Relaxed structures from a DFT study of N on Ge's site next to Si on Ge's site in Ge (Fd-3m); at the measured lattice

They can include metastable forms, forms that only their symmetry keeps from distorting, and reference structures, such as a clean host or a free molecule. Many lattices were held, and may come from another functional. Learned potentials proposed many of the starting structures, and made any amorphous part.

A supercell with the defect (62 Ge, 1 N and 1 Si atoms, charge -1), relaxed in r2SCAN:
64
Lattice="-11.3141 0.0001 0 -0.0001 11.3155 0 0 0 -11.3156" pbc="T T T"
Si -10.75 0.294 -10.731
Ge -1.792 9.342 -10.721
Ge -4.909 0.733 -10.646
Ge -7.827 3.457 -10.621
Ge -2.13 3.475 -10.646
Ge -10.581 6.322 -10.574
Ge -4.875 6.409 -10.632
Ge -7.741 9.173 -10.579
Ge -0.687 1.949 -9.342
Ge -3.414 10.649 -9.285
Ge -6.364 2.091 -9.208
Ge -9.176 4.897 -9.17
Ge -3.508 4.932 -9.22
Ge -6.318 7.762 -9.18
Ge -0.665 7.773 -9.185
Ge -9.209 10.587 -9.218
Ge -7.81 0.696 -7.795
Ge -2.097 0.711 -7.761
Ge -10.634 3.446 -7.838
Ge -4.958 3.537 -7.81
Ge -7.758 6.344 -7.767
Ge -2.116 6.366 -7.795
Ge -4.88 9.209 -7.824
Ge -10.569 9.163 -7.748
Ge -9.221 2.092 -6.362
Ge -3.546 2.134 -6.382
Ge -6.354 4.934 -6.352
Ge -0.702 4.948 -6.385
Ge -3.513 7.789 -6.364
Ge -6.37 10.611 -6.396
Ge -9.173 7.752 -6.322
Ge -0.686 10.591 -6.348
Ge -4.996 0.732 -4.977
Ge -7.827 3.545 -4.963
Ge -2.138 3.554 -4.964
Ge -4.959 6.39 -4.953
Ge -10.648 0.721 -4.903
Ge -10.631 6.4 -4.886
Ge -7.809 9.201 -4.897
Ge -2.145 9.226 -4.92
Ge -3.533 10.713 -3.558
Ge -6.406 2.138 -3.548
Ge -0.825 2.089 -3.508
Ge -9.232 4.93 -3.504
Ge -3.55 4.969 -3.541
Ge -6.363 7.79 -3.507
Ge -0.727 7.886 -3.418
Ge -9.27 10.616 -3.434
Ge -4.907 9.231 -2.155
Ge -7.779 0.702 -2.099
Ge -10.645 3.459 -2.121
Ge -4.985 3.551 -2.144
Ge -2.102 6.341 -2.113
Ge -7.809 6.368 -2.122
Ge -2.041 0.547 -1.998
Ge -10.706 9.317 -1.786
Ge -3.517 2.112 -0.819
Ge -9.328 1.953 -0.66
Ge -0.685 4.92 -0.693
Ge -6.374 4.966 -0.708
Ge -9.186 7.775 -0.653
Ge -3.398 7.893 -0.746
Ge -6.337 10.596 -0.701
N -0.223 10.264 -0.257

A supercell with the defect (62 Ge, 1 N and 1 Si atoms, charge -1), relaxed in HSE06:
64
Lattice="-11.3141 0.0001 0 -0.0001 11.3155 0 0 0 -11.3156" pbc="T T T"
Si -10.744 0.288 -10.734
Ge -1.78 9.35 -10.732
Ge -4.911 0.734 -10.649
Ge -7.829 3.454 -10.618
Ge -2.133 3.473 -10.649
Ge -10.588 6.32 -10.577
Ge -4.871 6.411 -10.633
Ge -7.739 9.178 -10.579
Ge -0.69 1.946 -9.348
Ge -3.41 10.649 -9.294
Ge -6.361 2.092 -9.205
Ge -9.18 4.899 -9.175
Ge -3.505 4.934 -9.218
Ge -6.315 7.765 -9.184
Ge -0.667 7.776 -9.189
Ge -9.204 10.59 -9.213
Ge -7.806 0.7 -7.79
Ge -2.102 0.712 -7.765
Ge -10.635 3.445 -7.841
Ge -4.957 3.539 -7.807
Ge -7.764 6.35 -7.774
Ge -2.114 6.368 -7.792
Ge -4.875 9.208 -7.828
Ge -10.572 9.167 -7.75
Ge -9.224 2.093 -6.36
Ge -3.546 2.134 -6.381
Ge -6.361 4.939 -6.359
Ge -0.704 4.946 -6.381
Ge -3.512 7.789 -6.361
Ge -6.371 10.604 -6.396
Ge -0.691 10.593 -6.352
Ge -9.176 7.757 -6.324
Ge -4.997 0.728 -4.979
Ge -7.828 3.547 -4.962
Ge -2.133 3.545 -4.959
Ge -4.96 6.384 -4.955
Ge -10.654 0.718 -4.901
Ge -10.63 6.402 -4.883
Ge -7.808 9.197 -4.893
Ge -2.146 9.23 -4.917
Ge -6.405 2.139 -3.552
Ge -3.534 10.72 -3.554
Ge -0.833 2.077 -3.498
Ge -9.231 4.931 -3.501
Ge -3.548 4.965 -3.545
Ge -6.359 7.785 -3.507
Ge -0.724 7.893 -3.413
Ge -9.271 10.616 -3.435
Ge -4.908 9.233 -2.157
Ge -7.781 0.706 -2.103
Ge -10.65 3.458 -2.122
Ge -4.987 3.552 -2.144
Ge -2.106 6.345 -2.118
Ge -7.806 6.368 -2.117
Ge -2.038 0.529 -1.974
Ge -10.699 9.322 -1.776
Ge -3.522 2.114 -0.825
Ge -9.33 1.954 -0.661
Ge -0.692 4.922 -0.699
Ge -6.374 4.963 -0.704
Ge -3.394 7.899 -0.748
Ge -6.34 10.6 -0.707
Ge -9.184 7.773 -0.647
N -0.206 10.244 -0.248

A supercell with the defect (62 Ge, 1 N and 1 Si atoms, charge -1), relaxed in PBEsol:
64
Lattice="-11.3141 0.0001 0 -0.0001 11.3155 0 0 0 -11.3156" pbc="T T T"
Si -10.876 0.411 -10.769
Ge -1.893 9.389 -10.75
Ge -4.942 0.713 -10.605
Ge -7.817 3.468 -10.61
Ge -2.106 3.519 -10.6
Ge -10.572 6.344 -10.605
Ge -4.89 6.398 -10.612
Ge -7.769 9.184 -10.6
Ge -0.679 2.004 -9.3
Ge -9.283 10.612 -9.3
Ge -6.376 2.096 -9.179
Ge -9.19 4.909 -9.179
Ge -3.514 4.948 -9.191
Ge -6.341 7.776 -9.191
Ge -0.649 7.83 -9.244
Ge -3.455 10.635 -9.246
Ge -7.836 0.669 -7.809
Ge -2.107 0.716 -7.764
Ge -10.62 3.452 -7.809
Ge -4.946 3.524 -7.779
Ge -7.767 6.345 -7.78
Ge -2.101 6.388 -7.804
Ge -10.571 9.185 -7.763
Ge -4.9 9.189 -7.804
Ge -9.197 2.092 -6.363
Ge -6.356 4.935 -6.356
Ge -0.677 4.946 -6.385
Ge -3.51 7.779 -6.361
Ge -6.343 10.613 -6.385
Ge -0.689 10.602 -6.359
Ge -3.535 2.113 -6.344
Ge -9.177 7.755 -6.343
Ge -10.602 0.686 -4.913
Ge -4.932 0.687 -4.902
Ge -7.782 3.508 -4.949
Ge -2.109 3.509 -4.924
Ge -10.603 6.359 -4.901
Ge -4.936 6.354 -4.947
Ge -7.78 9.181 -4.924
Ge -2.104 9.187 -4.931
Ge -0.729 2.049 -3.466
Ge -6.372 2.101 -3.52
Ge -9.19 4.918 -3.519
Ge -3.531 4.932 -3.523
Ge -6.357 7.76 -3.522
Ge -0.675 7.841 -3.469
Ge -9.24 10.559 -3.463
Ge -3.45 10.617 -3.471
Ge -7.804 0.686 -2.101
Ge -10.603 3.483 -2.099
Ge -4.937 3.489 -2.114
Ge -7.799 6.352 -2.115
Ge -2.099 6.353 -2.13
Ge -4.936 9.193 -2.13
Ge -1.968 0.517 -1.878
Ge -10.771 9.32 -1.875
Ge -3.474 2.083 -0.707
Ge -6.343 4.946 -0.708
Ge -0.687 4.939 -0.706
Ge -9.203 7.813 -0.706
Ge -3.426 7.864 -0.736
Ge -6.35 10.603 -0.706
Ge -9.314 1.973 -0.636
N -0.622 10.662 -0.581

A supercell with the defect (62 Ge, 1 N and 1 Si atoms, charge -1), relaxed in RPBE:
64
Lattice="-11.3141 0.0001 0 -0.0001 11.3155 0 0 0 -11.3156" pbc="T T T"
Si -10.872 0.416 -10.76
Ge -1.893 9.389 -10.743
Ge -4.94 0.715 -10.606
Ge -7.817 3.466 -10.614
Ge -2.103 3.52 -10.601
Ge -10.57 6.345 -10.607
Ge -4.888 6.401 -10.616
Ge -7.77 9.187 -10.602
Ge -0.672 2.004 -9.301
Ge -9.284 10.618 -9.302
Ge -6.377 2.096 -9.178
Ge -9.189 4.907 -9.179
Ge -3.514 4.948 -9.192
Ge -6.342 7.776 -9.192
Ge -0.65 7.827 -9.241
Ge -3.457 10.632 -9.244
Ge -7.837 0.667 -7.809
Ge -2.106 0.72 -7.766
Ge -10.62 3.452 -7.809
Ge -4.946 3.526 -7.78
Ge -7.766 6.345 -7.782
Ge -2.099 6.389 -7.805
Ge -10.569 9.187 -7.764
Ge -4.899 9.19 -7.806
Ge -9.199 2.089 -6.36
Ge -6.357 4.936 -6.357
Ge -0.678 4.945 -6.386
Ge -3.509 7.78 -6.361
Ge -6.344 10.611 -6.387
Ge -0.689 10.603 -6.36
Ge -3.537 2.115 -6.343
Ge -9.176 7.754 -6.343
Ge -7.782 3.509 -4.951
Ge -10.604 0.684 -4.909
Ge -4.934 0.686 -4.903
Ge -2.107 3.512 -4.926
Ge -10.604 6.357 -4.902
Ge -4.935 6.355 -4.949
Ge -7.778 9.183 -4.926
Ge -2.103 9.188 -4.931
Ge -0.738 2.046 -3.463
Ge -6.376 2.099 -3.519
Ge -9.191 4.913 -3.518
Ge -3.531 4.933 -3.523
Ge -6.356 7.76 -3.523
Ge -0.67 7.841 -3.472
Ge -9.243 10.549 -3.462
Ge -3.45 10.622 -3.473
Ge -7.81 0.685 -2.1
Ge -10.605 3.478 -2.098
Ge -4.939 3.491 -2.115
Ge -7.796 6.349 -2.116
Ge -2.097 6.356 -2.132
Ge -4.934 9.194 -2.132
Ge -1.972 0.52 -1.879
Ge -10.769 9.315 -1.876
Ge -3.476 2.087 -0.711
Ge -6.344 4.944 -0.704
Ge -0.687 4.941 -0.708
Ge -9.2 7.81 -0.711
Ge -3.424 7.866 -0.732
Ge -6.349 10.605 -0.707
Ge -9.321 1.965 -0.627
N -0.62 10.666 -0.569
